First-principles data

compound; space group; system; method; result
Zr₂Ir₂Sn; P4/mbm; Sn-119 Moessbauer spectrometry; r2SCAN; "isomer shift against CaSnO3 or SnO2 (Sn) 1.73 mm/s; quadrupole splitting (Sn) -0.52 mm/s; field gradient Vzz (Sn) 6.33 ×10²¹ V/m²; field gradient's asymmetry (Sn) 0.00"
Mg₅Se₄S; Immm; -; r2SCAN; "hole mass (along a) 0.29 m_e; hole mass (along b) 1.1 m_e; hole mass (along c) 14 m_e"
RbPuAu2Sb2; P-3m1; -; r2SCAN+rVV10; "nearest neighbours (Au–Sb) 2.70 Å; nearest neighbours (Pu–Au) 3.19 Å; nearest neighbours (Rb–Sb) 3.73 Å"
NaRa₂NpO₆; Fm3̄m; -; r2SCAN; "electrons per atom (filled shells, Np 6d) 1.9; band centre from the valence band top (filled shells, Np 6d) -3.08 eV; electrons per atom (filled shells, Np 5f) 3.5; band centre from the valence band top (filled shells, Np 5f) -1.96 eV; electrons per atom (filled shells, O 2p) 4.8; band centre from the valence band top (filled shells, O 2p) -1.81 eV"
Ni2FeGa; Fm-3m; -; r2SCAN; "permittivity at 633 nm (ε1) 2.9; permittivity at 633 nm (ε2) 22"
Ni₃Zn₂Al₂; R3̄m; -; r2SCAN; "field gradient Vzz (Zn) -4.31 ×10²¹ V/m²; field gradient's asymmetry (Zn) 0.00; quadrupole coupling size (Zn) 12.7 MHz; highest NQR line (Zn) 3.82 MHz; field gradient Vzz (Al) 2.48 ×10²¹ V/m²; field gradient's asymmetry (Al) 0.00"
K2LiRuF6; I4/mmm; -; r2SCAN shifted to the HSE06 gap; "refractive index at 589 nm (across c) 1.56; refractive index at 589 nm (along c) 1.54"
CrMn₂Ni₉; P4/mmm; -; r2SCAN; "colour CIELAB (L*) 84; colour CIELAB (a*) -4; colour CIELAB (b*) 1; colour CIELAB (C*) 4"